RPBE on rescaled r2SCAN geometries run on Rh (Fm-3m), free-standing 1.76 nm thick (111) film, 8 atomic layers, with 8 H atoms/nm² adsorbed in an ordered layer on the top face, 300 K, current along [1-21] (remark: not checked against measurements; functionals differ widely on its moments) finished: ballistic conductance per width (Fermi level shifted by -0.2 eV) = 39.8 G₀/nm, ballistic conductance per width (Fermi level shifted by -0.1 eV) = 37.7 G₀/nm, ballistic conductance per width (Fermi level shifted by +0.1 eV) = 38.4 G₀/nm, ballistic conductance per width (Fermi level shifted by +0.2 eV) = 37.1 G₀/nm
LDA run on perovskite BaTiO3, (111) film clamped to the lattice of SrRuO3, space group R3m, pseudocubic axes a ≤ b ≤ c, single domain at 0 K and fixed strain (remark: the same calculation in r2SCAN+rVV10 missed its lab check; functionals disagree over twofold along one direction; the cell is polar, so this may be a frozen ferroelectric's response) finished: lowest principal static permittivity = 144, middle principal static permittivity = 165, highest principal static permittivity = 178
PBEsol + dilute-defect thermodynamics run on Al3Nb (I4/mmm), Nb on Al's site paired with interstitial Al, energetically most favorable configuration among those sampled, TiAl3 prototype, Strukturbericht D0_22 (remark: not checked against measurements) finished: effective (Arrhenius) formation energy at 300 °C (stoichiometric crystal) = 6.19 eV, effective (Arrhenius) formation energy at 300 °C (0.2 at.% excess Al) = 7.93 eV, effective (Arrhenius) formation energy at 300 °C (0.2 at.% excess Nb) = 4.88 eV
B3LYP-D4/C-PCM with no outer waters run on monoanion [Al(C2O4)2(H2O)2]⁻ in water solution, octahedral, singlet, ligand bound by 4 carboxyl O; ligand, in any protonation state: oxalate finished: shortest bond length from Al to the ligand's carboxyl O = 1.868 Å, longest bond length from Al to the ligand's carboxyl O = 1.894 Å, bond length from Al to water = 1.966 Å
HISS run on threefold-coordinated N with a dangling bond (bonded to three Al) near the Al2O3/Al0.25Ga0.75N(0001) interface, 1.1 Å into the Al0.25Ga0.75N from interface 2, the N face, (000-1), of Al0.25Ga0.75N against Al2O3, total charge +1, reaction: among the atoms of N-H + H on an anion, a step that breaks N-H, Al-O and O-H and forms N-H and O-H (remark: one path at one site in one model; not checked against measurements) finished: energy of the initial state relative to the neutral dangling bond alone, H2 in the gas and a hole at the valence edge of Al0.25Ga0.75N = -5.59 eV, energy of the final state relative to the neutral dangling bond alone, H2 in the gas and a hole at the valence edge of Al0.25Ga0.75N = -4.70 eV
r2SCAN run on lanthanum-doped wurtzite Al0.67Sc0.33N (4.17% of cation sites), unstressed single-domain crystal, disorder represented by a single Al30Sc16La2N48 quasirandom cell (remark: not checked against measurements) finished: elastic constant C11 = 285 GPa, elastic constant C12 = 141 GPa, elastic constant C13 = 124 GPa, elastic constant C33 = 209 GPa, elastic constant C44 = 92 GPa
harmonic free energies on RPBE//rev-vdW-DF2 run on layer of adsorbed NH3 on Si-terminated hexagonal MoSi2(10-11), in-plane cell area 1.07 nm² (remark: not checked against measurements; rough, and ignores reactions) finished: equilibrium coverage (200 °C, under 10 Pa of NH3) = 0.0 per nm², equilibrium coverage (300 °C, under 10 Pa of NH3) = 0.0 per nm², equilibrium coverage (400 °C, under 10 Pa of NH3) = 0.0 per nm²
r2SCAN run on amorphous InGaZnO4, In atom (bonded to 5 O; 3.43 Å from the defect) at interstitial H (charge -1; as H on metal; nearest metals Zn at 1.7 Å, Ga at 1.7 Å, Ga at 3.1 Å, In at 3.4 Å and In at 3.4 Å) (remark: not checked against measurements; a learned potential made the glass; usually not the lowest form at this charge; includes a lasting rearrangement of the glass; without the cell's charged background, about 0.2 eV higher per unit of positive charge; with the core hole its sign may differ) finished: initial-state In 1s binding-energy shift (relative to its element's mean in the defect-free film) = 0.20 eV, initial-state In 1s binding-energy shift (relative to the same atom without the defect) = -0.07 eV
PBE0-D3(BJ)//ωB97X-D3(BJ) run on the gas-phase abstraction Ru(cymene)(tmm) + CH3 → Ru(cyclo[C(C(CH3)2)CHCHC(CH3)CHCH])(tmm) + CH4, cymene: p-cymene, tmm: trimethylenemethane (remark: the same calculation in ωB97M-V missed its lab check on activation energies) finished: activation enthalpy at 298 K (from separated reactants, doublet path) = 17.7 kJ/mol
LAK on r2SCAN geometries run on amorphous In-Ga-Zn-O (In:Ga:Zn = 4:2:3), H on metal at interstitial H (charge -1) (remark: such values missed their lab check, which had only other elements; a learned potential made the glass; some sites include a lasting rearrangement of the glass; most sites probably have a lower form) finished: size of the quadrupole coupling C_Q of ²H (mean over 23 sites) = 0.058 MHz, size of the quadrupole coupling C_Q of ²H (lowest of 23 sites) = 0.035 MHz, size of the quadrupole coupling C_Q of ²H (highest of 23 sites) = 0.076 MHz, scatter (1σ) of the size of the quadrupole coupling C_Q of ²H (over 23 sites) = 0.012 MHz, size of the quadrupole coupling C_Q of ²H (mean over the 8 sites where it's bonded to 2 In) = 0.060 MHz, size of the quadrupole coupling C_Q of ²H (mean over the 5 sites where it's bonded to 1 In and 1 Zn) = 0.066 MHz
r2SCAN+rVV10 run on amorphous organosilicate dielectric (SiCOH) averaging 0.67 methyl groups per silicon atom (simulated as Si27C18O45H54), reaction Si-O + HCl → Si-Cl + H-O of one molecule with one Si-O bond, one representative site, d(Si–O) = 1.62 Å, ∠Si–O–Si = 139°, attacked Si bound to 4 O, leaving O to 2 Si (remark: this method missed its lab check on reaction energies; the glass is a bond-switching model) finished: free energy of reaction (each gas at 1 bar, 25 °C) = 0.85 eV, free energy of reaction (each gas at 1 bar, 400 °C) = 1.39 eV, free energy of reaction (each gas at 1 bar, 900 °C) = 2.08 eV
PBE0-D3(BJ)//ωB97X-D3(BJ) run on gas-phase ion-pair formation e⁻ + As(tBu) → As⁻ + tBu⁺ + e⁻ (remark: not checked against measurements) finished: thermochemical threshold energy at 0 K = 7.99 eV